Computed values

Compound; Space group; Case; Theory; Remark; Result
NbWO4; Cmmm; +6.75% shear strain between [001] and [100]; DFT (PBEsol); doubtful: the average over energy may be far from the value at the Fermi level itself, and can even change the other way; density of states within about 0.2 eV of the Fermi level 0.476 states/eV per atom
Ti₄HfN₅; Immm; shear strain of +3.6% between the [010] and [001] directions; DFT (PBEsol); -; density of states within about 0.2 eV of the Fermi level 0.408 states/eV per atom
Ti2TaVSi4; Pmm2; -; DFT (PBE); -; density of states within about 0.2 eV of the Fermi level 0.528 states/eV per atom
SnTi₂PbS₆; P4/mmm; -; DFT-LDA; doubtful; density of states within about 0.2 eV of the Fermi level 0.281 states/eV per atom
Ni₂RuSi₆; P3̄m1; -; revPBE; -; density of states within about 0.2 eV of the Fermi level 0.251 states/eV per atom
Cr2Te2P; -; sheet; DFT (PBEsol); not the ground state; "density of states within about 0.2 eV of the Fermi level 0.409 states/eV per atom; spin polarisation near the Fermi level 6.82 %; largest spin moment on one atom 1.895 μB"
CrTaN₂; P4/mmm; biaxially strained by +3% in the (001) plane; optB86b-vdW; -; "density of states within about 0.2 eV of the Fermi level 0.474 states/eV per atom; mean Fermi velocity 5.874 10⁵ m/s; spin polarisation near the Fermi level 12.31 %; largest spin moment on one atom 2.649 μB; energy relative to the unstrained cell 32.93 meV/atom; mean in-plane stress, positive in tension 15.72 GPa"
Zr₃Hf₂N₅; I4/mmm; -; DFT-LDA; -; density of states within about 0.2 eV of the Fermi level 0.320 states/eV per atom
AlAgCo; I4mm; -; MS2; -; "density of states within about 0.2 eV of the Fermi level 0.439 states/eV per atom; mean Fermi velocity 4.656 10⁵ m/s"
AgNb; P4/mmm; biaxially strained by +1.5% in the (001) plane; optB88-vdW; -; "density of states within about 0.2 eV of the Fermi level 0.991 states/eV per atom; mean Fermi velocity 5.230 10⁵ m/s"
CrN; P6̄m2; -; DFT (PBEsol); -; "density of states within about 0.2 eV of the Fermi level 0.663 states/eV per atom; mean Fermi velocity 3.472 10⁵ m/s"
Hf₂N; P4₂/mnm; biaxially strained by +1.2% in the (110) plane; DFT (PBE); -; density of states within about 0.2 eV of the Fermi level 0.423 states/eV per atom